We ran r2SCAN meta-GGA on LaY3Al4O12 (space group R32) and found that its La 5d orbital occupancy per atom is 1.2, its normalized first moment of the occupied La 5d projected density of states about the VBM is -2.70 eV, its La 4f orbital occupancy per atom is 0.2, its normalized first moment of the occupied La 4f projected density of states about the VBM is -1.67 eV, its Y 4d orbital occupancy per atom is 1.2 and its normalized first moment of the occupied Y 4d projected density of states about the VBM is -2.62 eV.

We ran r2SCAN meta-GGA on AlInTi2 (space group Pmmn, No. 59) and found that its maximum local spin magnetic moment μ_spin within a sphere is 0.80 μ_B and its energy difference E_non-AM − E_AM between the most stable non-altermagnetic and altermagnetic orders is -6.9 meV per magnetic atom.

When Ga3In3Mg4 (space group I-43d, No. 220) is calculated with r2SCAN meta-GGA, the magnitude of e²qQ/h at the In site is 104 MHz, the highest In NQR frequency is 17.4 MHz, the principal component of the electric field gradient at the gallium site is -5.23 ×10²¹ V/m², the asymmetry parameter of the electric field gradient at Ga is 0.00, the magnitude of e²qQ/h at the Ga site is 21.6 MHz and the highest Ga NQR frequency is 10.8 MHz.

When AgSO4 (space group I-4) is calculated with r2SCAN meta-GGA, the distance to the convex hull is 20 meV/atom, the cohesive energy of the solid is 3.86 eV/atom and the theoretical density is 4.19 g/cm³.